DFT results

Crystal & Symmetry & measured & Functional & Result \\
\hline
Sc8RuAg2 & C2/m, No. 12 & - & r2SCAN meta-GGA & bulk modulus B 78 GPa \\
Zr4ZnC2Sb & P-6m2, No. 187 & - & r2SCAN meta-GGA & main component V_zz of the EFG tensor at Zn -10.8 ×10²¹ V/m²; asymmetry parameter of the electric field gradient at Zn 0.00; Zn NQCC (absolute value) 31.7 MHz; highest zero-field quadrupole resonance frequency of the Zn nuclei 9.52 MHz; main component V_zz of the EFG tensor at C 0.08 ×10²¹ V/m²; asymmetry parameter of the electric field gradient at C 0.00 \\
VMo2B4 & Immm, No. 71 & - & r2SCAN meta-GGA & formation energy -0.6 eV/atom \\
Ag5Te4 & I4/m, No. 87 & - & r2SCAN meta-GGA & interband part of Im ε(ω) at a photon energy of 0.5 eV 64; interband part of Im ε(ω) at a photon energy of 0.75 eV 38; interband part of Im ε(ω) at a photon energy of 1 eV 20; interband part of Im ε(ω) at a photon energy of 1.25 eV 9.1; interband part of Im ε(ω) at a photon energy of 1.5 eV 6.1; interband part of Im ε(ω) at a photon energy of 2 eV 8.5 \\
C20H16Cl4 & P-1, No. 2 & - & HSE06 hybrid DFT & calculated electronic band gap 4.7 eV \\
MnNiSi & P-62m & - & r2SCAN meta-GGA & colour parameter L* 74; CIE a* 1; CIE b* -2; chroma in the CIE L*a*b* colour space 2 \\
C13H10ClNO & P-1 & - & r2SCAN+rVV10 & average atomic basin volume of carbon from Bader analysis 10.2 Å3; average atomic basin volume of hydrogen from Bader analysis 5.7 Å3; average atomic basin volume of oxygen from Bader analysis 17.9 Å3; average atomic basin volume of nitrogen from Bader analysis 13.6 Å3; average atomic basin volume of chlorine from Bader analysis 30.2 Å3 \\
AuIn2PuO8 & C2/m & - & r2SCAN+U & main component V_zz of the EFG tensor at In -9.40 ×10²¹ V/m²; asymmetry parameter of the electric field gradient at In 0.61; In NQCC (absolute value) 175 MHz; highest zero-field quadrupole resonance frequency of the In nuclei 28.3 MHz \\
Sc2PtSn2 & C2/m & - & r2SCAN meta-GGA & shortest Pt–Sn distance 2.65 Å; shortest Sc–Pt distance 2.85 Å \\
SnS & P63mc, No. 186 & SnS (Pnma): band gap 1.09 eV (300 K, indirect); SnS (α, orthorhombic): smallest direct gap 1.3 eV & HSE06 hybrid DFT & calculated smallest direct band-gap energy E_g,dir 1.33 eV; calculated band gap including spin-orbit coupling 0.23 eV; calculated lowest direct bandgap including spin-orbit interaction 1.29 eV \\
KGdP4O12 & C2/c, No. 15 & - & r2SCAN meta-GGA & stiffness matrix element C46 7.9 GPa \\
LaCo2Ga2 & I4/mmm & - & r2SCAN meta-GGA & average volume per atom 18 Å^3/atom \\